Simulation summary

Task: estimate the r2SCAN+rVV10 result for monoclinic Al3 I6 Sb1 (Cm).
Answer: net magnetization 0.00 μB/atom